Crystal; System; Functional; Remark; Result
freestanding (112)-oriented tetragonal HfO2 (P42/nmc) thin film with a thickness of 5 cation layers; indexed on a 3.6 × 3.6 × 5.2 Å cell, bare, held to its symmetry; PBEsol on r2SCAN+rVV10 geometries; not checked against measurements; ΔE_bulk of the parent phase relative to the m-phase (P21/c) 134.8 meV per cation
a free-standing (101) film of 8 cation layers cut from polar orthorhombic (Pca21) ZrO2; polar axis c, with 1 HCl taken up on each face per 37 Å² cell, faces named by its polarization as cut; r2SCAN+rVV10; not checked against measurements; ΔE_bulk of the parent phase relative to the m-phase (P21/c) 34.8 meV per cation
slab model of the orthorhombic Pca21 Hf0.5Zr0.5O2 (111) surface (free-standing, 5 cation layers); polar axis c, Hf and Zr in alternate planes, with 4 × (O added as a peroxide) on each face per 45 Å² cell; r2SCAN+rVV10; not checked against measurements; "ΔE_bulk of the parent phase relative to the m-phase (P21/c) 38.7 meV per cation; E_vac at the face with positive polarisation charge referenced to E_vac at the face with negative polarisation charge -1.11 eV; ΔIP vs. bare film (bulk VBM reference, mean of both surfaces) 0.71 eV"